DFT results

## CH3CH2I adsorbed on Mo(110) precovered with 5.3 I per nm², 1.12 nm² cell
rev-vdW-DF2 results
shortest I-Mo distance (adsorbate I, surface Mo): 2.79 Å
longest carbon-hydrogen bond length in the adsorbate: 1.10 Å
d(C–C) in the adsorbate: 1.51 Å
r(C–I) within the adsorbate: 2.24 Å